Simulation summary

1. SrS₂O in Aea2: r2SCAN meta-GGA ΔHf -1.23 eV per atom